According to TASK on r²SCAN geometries, MgZnO2 (Pmc21) with Nb on 6.25% of the Mg sites (1.3×10²¹ cm⁻³) (ordered alloy, periodic array of neutral dopants, at the undoped r2SCAN lattice, no spin-orbit coupling) (remark: not checked against measurements; one dopant per cell can't show mixed charge states) has a n/N_D of 1.
According to HSE06 on r²SCAN geometries, Se-doped GaSb (F-43m, 6.25% of Sb sites substituted, 1.1×10²¹ cm⁻³) (neutral dopants in a periodic supercell, lattice constants fixed at the undoped r2SCAN+rVV10 values, without SOC) (remark: not checked against measurements) has a n/N_D of 1 and a computed band gap E_g of the undoped host of 0.838 eV.
At the HSE06 on r²SCAN geometries level, In2O3:Re (Ia-3, [Re] = 9.5×10²⁰ cm⁻³, 3.12% of In sites) (r2SCAN cell dimensions of the dopant-free crystal, periodic neutral dopants on 6-coordinate sites with O ligands, local point group -3, spin-orbit effects excluded) (remark: not checked against measurements; one dopant per cell can't show mixed charge states) shows a n/N_D of 1.
At the HSE06 on r²SCAN geometries level, AlAs (F-43m) with S on 1.56% of the As sites (3.4×10²⁰ cm⁻³) (periodic array of neutral dopants, at the undoped r2SCAN lattice, no spin-orbit coupling) (remark: not checked against measurements) shows a n/N_D of 1 and a computed band gap E_g of the undoped host of 2.086 eV.